DFT results

r²SCAN gives Hf1 Pd4 Sb4 Zr2 (space group I-42m, no. 121) a phonon free energy F_ph(50 K) of 26 meV per atom, a phonon free energy F_ph(100 K) of 22 meV per atom, a phonon free energy F_ph(200 K) of 1 meV per atom, a phonon free energy F_ph(298 K) of -32 meV per atom, a phonon free energy F_ph(600 K) of -175 meV per atom and a phonon free energy F_ph(1000 K) of -424 meV per atom.

r2SCAN+rVV10 gives Ag2CdSiTe3Se (space group Cm) a phonon free energy F_ph(50 K) of 22 meV per atom, a phonon free energy F_ph(100 K) of 14 meV per atom, a phonon free energy F_ph(200 K) of -16 meV per atom, a phonon free energy F_ph(298 K) of -56 meV per atom, a phonon free energy F_ph(600 K) of -225 meV per atom and a phonon free energy F_ph(1000 K) of -508 meV per atom.

r²SCAN predicts that Al1 Cs3 O3 (space group P2_1/c, no. 14) has a phonon free energy F_ph(50 K) of 45 meV per atom, a phonon free energy F_ph(100 K) of 38 meV per atom, a phonon free energy F_ph(200 K) of 16 meV per atom, a phonon free energy F_ph(298 K) of -16 meV per atom, a phonon free energy F_ph(600 K) of -152 meV per atom and a phonon free energy F_ph(1000 K) of -390 meV per atom.

r2SCAN+rVV10 gives Ba2 Bi1 In1 S5 (space group Cmc2_1, no. 36) a phonon free energy F_ph(50 K) of 28 meV per atom, a phonon free energy F_ph(100 K) of 23 meV per atom, a phonon free energy F_ph(200 K) of 1 meV per atom, a phonon free energy F_ph(298 K) of -32 meV per atom, a phonon free energy F_ph(600 K) of -177 meV per atom and a phonon free energy F_ph(1000 K) of -429 meV per atom.